Simulation summary

Compound  Case  Functional  Wiberg bond order (WBO) of the silicon–oxygen bond to the leaving group  Intrinsic atomic orbital partial charge on the central silicon atom [e]  IAO partial charge of the leaving oxygen atom [e]  Wiberg bond index of the newly formed Si–F bond
first intermediate in the aqueous cleavage of the Si-O bond of Si(CF3)(OH)2-OSiH3 (a cluster model of a low-k film or a silane's monolayer) by HF  3 further explicit waters, etchant at 1 mol/L, associative path; at this point: adduct  ωB97M-V/SMD//B3LYP-D4  0.68  1.78  -1.02  0.46